| Crystal | Symmetry | Method | Remark | Result |
|---|---|---|---|---|
| orthorhombic PtSeSn | Pca2<sub>1</sub>, no. 29 | r2SCAN with HSE06 band edges | - | p-type doping limit above the VBM -0.40 eV; n-type doping limit (E<sub>CBM</sub> − E<sub>F</sub>) -0.95 eV |
| orthorhombic tungstic oxide | Pbcn, no. 60 | r2SCAN with HSE06 band edges | - | p-type doping limit above the VBM 1.87 eV; n-type doping limit (E<sub>CBM</sub> − E<sub>F</sub>) -1.03 eV |
| Sc2TeSe2 | Immm | r2SCAN+rVV10 with HSE06 band edges | - | p-type doping limit above the VBM 0.24 eV; n-type doping limit (E<sub>CBM</sub> − E<sub>F</sub>) -0.38 eV |
| SrCaSi | Pnma | r2SCAN with HSE06 band edges | - | p-type doping limit above the VBM -0.26 eV; n-type doping limit (E<sub>CBM</sub> − E<sub>F</sub>) -0.76 eV |
| orthorhombic Bi<sub>2</sub>SSe<sub>2</sub> | Pnma, no. 62 | r2SCAN+rVV10 with HSE06 band edges | - | p-type doping limit above the VBM 0.29 eV; n-type doping limit (E<sub>CBM</sub> − E<sub>F</sub>) 0.02 eV |
| monoclinic As<sub>3</sub>NSn<sub>2</sub>Zn<sub>2</sub> | C2, no. 5 | r2SCAN with HSE06 band edges | - | p-type doping limit above the VBM -0.09 eV; n-type doping limit (E<sub>CBM</sub> − E<sub>F</sub>) -0.49 eV |
| quartz-type BAsO4 | P3121 | r2SCAN with HSE06 band edges | only lower bounds | p-type doping limit above the VBM 1.66 eV |
| orthorhombic AgAlSeTe | I2<sub>1</sub>2<sub>1</sub>2<sub>1</sub>, no. 24 | r2SCAN+rVV10 with HSE06 band edges | - | p-type doping limit above the VBM 0.12 eV; n-type doping limit (E<sub>CBM</sub> − E<sub>F</sub>) 0.83 eV |
| Cu2CdSnSe2S2 | C2 | r2SCAN with HSE06 band edges | - | p-type doping limit above the VBM 0.12 eV; n-type doping limit (E<sub>CBM</sub> − E<sub>F</sub>) 0.12 eV |
| Bi4O7 | P-1 | r2SCAN with HSE06 band edges | - | p-type doping limit above the VBM 0.66 eV |
| PtIn6Ge2O9 | Fm-3m | r2SCAN with HSE06 band edges | - | p-type doping limit above the VBM 0.78 eV; n-type doping limit (E<sub>CBM</sub> − E<sub>F</sub>) -0.09 eV |
| monoclinic Ag<sub>2</sub>P<sub>3</sub> | C2/m, no. 12 | r2SCAN with HSE06 band edges | - | p-type doping limit above the VBM -0.32 eV; n-type doping limit (E<sub>CBM</sub> − E<sub>F</sub>) -0.22 eV |